With r2SCAN+rVV10, we obtain for C4H11N2O6P in P21 a H–O nearest-neighbor distance of 1.00 Å, a H–N nearest-neighbor distance of 1.02 Å, a C–H nearest-neighbor distance of 1.09 Å, a C–O nearest-neighbor distance of 1.22 Å, a H–P nearest-neighbor distance of 1.40 Å and a P–O nearest-neighbor distance of 1.51 Å. Calculations on Y3RuGa in Fmmm with r²SCAN yield an occupation n_4d per Y atom of 2.0, a DOS-weighted average of E − E_F over occupied Y 4d states of -1.82 eV, an occupation n_4d per Ru atom of 7.5, a DOS-weighted average of E − E_F over occupied Ru 4d states of -1.99 eV, an occupation n_4s per Ga atom of 1.2 and a DOS-weighted average of E − E_F over occupied Ga 4s states of -6.42 eV. Calculations on V3B2 in P4/mbm with r²SCAN yield a reflectance at a wavelength of 450 nm of 51 %, a reflectance at a wavelength of 550 nm of 52 %, a reflectance at a wavelength of 633 nm of 55 % and a reflectance at a wavelength of 650 nm of 55 %. Calculations on MgZrInGa in Pmmm with r²SCAN yield a Mg–In nearest-neighbor distance of 2.99 Å and a Zr–Ga nearest-neighbor distance of 2.99 Å.